1. In2YAlN4 [P3m1]: GGA-PBEsol direction-averaged hole mass m$_{h}$ (harmonic mean) 0.664 m_e
2. PbSi$_{2}$N$_{4}$ [Cc]: GGA-PBE direction-averaged hole mass m$_{h}$ (harmonic mean) 1.260 m_e
3. In3Al2P5 [I-4m2], +2% biaxial strain in the (001) plane: GGA-PBEsol direction-averaged hole mass m$_{h}$ (harmonic mean) 0.222 m_e, energy difference ΔE with respect to the unstrained lattice 5.598 meV/atom, mean in-plane stress σ$_{∥}$ (positive = tensile) 1.903 GPa
4. ordered ZnGe$_{0.5}$Si$_{0.5}$N$_{2}$ [Pc]: GGA-PBE direction-averaged hole mass m$_{h}$ (harmonic mean) 0.697 m_e
5. AuCl, two-dimensional crystal, strained +0.5% along both in-plane axes: SCAN (remark: doubtful) direction-averaged hole mass m$_{h}$ (harmonic mean) 0.498 m_e
6. ordered Zr$_{0.5}$Ti$_{0.5}$O$_{2}$ [Pc], ε$_{biax}$ = -2.4% in the (010) plane: LDA direction-averaged hole mass m$_{h}$ (harmonic mean) 2.050 m_e, energy difference ΔE with respect to the unstrained lattice 12.78 meV/atom, mean in-plane stress σ$_{∥}$ (positive = tensile) -7.834 GPa
7. ordered ScGa$_{0.5}$Al$_{0.5}$O$_{3}$ [R3], +1.5% shear deformation between [0001] and [1$\bar{1}$00]: GGA-PBE (remark: doubtful) direction-averaged hole mass m$_{h}$ (harmonic mean) 1.571 m_e
8. ScPb$_{2}$TaO$_{6}$ [Imm2], Pmm2 chemical order, 100% hetero-pairs: GGA-PBE direction-averaged hole mass m$_{h}$ (harmonic mean) 0.546 m_e
9. ordered Hf$_{0.25}$Zr$_{0.5}$Ti$_{0.25}$O$_{2}$ [I$\bar{4}$2m], -3% uniaxial deformation along [100]: GGA-PBEsol direction-averaged hole mass m$_{h}$ (harmonic mean) 1.571 m_e, energy difference ΔE with respect to the unstrained lattice 10.84 meV/atom, uniaxial normal stress (compression negative) -10.37 GPa
10. Cd2SSe [R3m], +1% biaxial strain in the (0001) plane: PBE+D3 direction-averaged hole mass m$_{h}$ (harmonic mean) 0.209 m_e, energy difference ΔE with respect to the unstrained lattice 1.455 meV/atom, mean in-plane stress σ$_{∥}$ (positive = tensile) 0.847 GPa
11. Sr$_{3}$ZrTi$_{2}$O$_{9}$ [P4/mmm], ε$_{biax}$ = -1% in the (110) plane: GGA-PBEsol (remark: doubtful) direction-averaged hole mass m$_{h}$ (harmonic mean) 1.245 m_e
12. ordered In$_{0.5}$Ga$_{0.25}$Al$_{0.25}$Sb [Pmm2]: PBE+D3 direction-averaged hole mass m$_{h}$ (harmonic mean) 0.065 m_e